Computed values

We ran DFT (PBEsol) on W$_{3}$ZrS$_{4}$Se$_{4}$ in No. 187 ((0001) biaxial strain, ε = +2.4%) and found that its computed electronic band gap is 0.00 eV.